Task: estimate the r²SCAN result for YCuSTe (P2_1/c, #14) (+1.5% shear, axes [010] and [100]).
Answer: calculated smallest direct gap 0.711 eV

Q: What does r²SCAN give for ordered Hf2.5Ti1.5W3 (Pm, #6)?
A: The DOS near EF (about ±0.4 eV) is 1.157 states/eV per atom.

Q: What does SCAN+rVV10 give for Mn3Ge (P6_3/mmc, #194)?
A: The DOS near EF (about ±0.2 eV) is 0.657 states/eV per atom, the spin polarization near EF is -32.11 % and the maximum local spin moment is 1.731 μB.
Experimentally, Mn3Ge (P63/mmc) has an ordered moment of 2.4 μB (D0_19, for Mn, 77 K, composition Mn3.4Ge).

Q: What does r²SCAN give for Pt5NiGe3 (Amm2, #38) (at 3 GPa)?
A: The volume is 14.7 Å3/atom.

Q: What does BLYP give for RuPtCuAl6 (P4mm, #99)?
A: The calculated band-gap energy is 0.00 eV.

Task: estimate the EAM (force field) result for TaWCo3Ni3 (Amm2, #38).
Answer: bulk modulus 163 GPa

Task: estimate the r²SCAN result for ordered Cd0.8Zn0.2S (R3m, #160).
Answer: unit-cell edge length a 4.081 Å, c-axis length 50.41 Å, theoretical density 4.627 g cm⁻³ and average distance from each atom to its closest neighbor 2.480 Å

Q: What does EAM (force field) give for L12 TiCo3 (Pm-3m) (+0.75% uniaxial strain along [111])?
A: The E(ε) − E(0) is 0.507 meV/atom and the uniaxial normal stress (compression negative) is 1.701 GPa.

Task: estimate the r²SCAN0 result for CSe2 (carbon diselenide) (R-3c, #167).
Answer: calculated band-gap energy 3.68 eV

Q: What does r²SCAN give for Au8In2Bi (P-1)?
A: The volume is 20.2 Å3/atom.

Q: What does optB88-vdW give for Li2TeI6 (R-3, #148)?
A: The E_f is -1.02 eV/atom.

Q: What does MACE-MPA-0 (machine-learned potential) give for Cd3SnS2Se2 (Pmm2, #25)?
A: The E_f is -0.47 eV/atom.